Simulation summary

Q: What does HSE06 give for v_Ge–H_i in Ge (at the measured lattice, charge -2, spin 1/2, about Cs symmetry, nucleus: Ge with 4 Ge at 2.45 to 2.46 Å, 4.27 Å from the atom with the most spin, mean of 2 alike) (remark: probably depends on the cell's size; sensitive to the k-mesh; the isotropic part lacks core polarization)?
A: The a_iso(⁷³Ge) is -4.12 MHz and the b(⁷³Ge) (hyperfine tensor with A∥ = a + 2b) is -1.21 MHz.

Task: estimate the HSE06 result for Y on Si's site in zinc-blende SiGe in F-43m (an ordered alloy, charge 0, spin 1/2, about Cs symmetry, nucleus: Ge with 4 Si at 2.40 to 2.42 Å, 3.24 Å from the atom with the most spin) (remark: sensitive to the k-mesh; rough, as it's sensitive to the k-mesh; the isotropic part lacks core polarization).
Answer: a_iso(⁷³Ge) -12.4 MHz and b(⁷³Ge) (hyperfine tensor with A∥ = a + 2b) -1.02 MHz

Q: What does DD-PBE0 on HSE06 geometries give for Al_Ge–H_i in alpha-quartz GeO2 in P3_121, No. 152 (charge +1, spin 1/2, about C1 symmetry, nucleus: Ge with 4 O at 1.73 to 1.74 Å, 3.56 Å from the atom with the most spin) (remark: HSE06, which gave the structure, may spread the hole too far; the isotropic part lacks core polarization)?
A: The a_iso(⁷³Ge) is 0.68 MHz and the b(⁷³Ge) (hyperfine tensor with A∥ = a + 2b) is -0.06 MHz.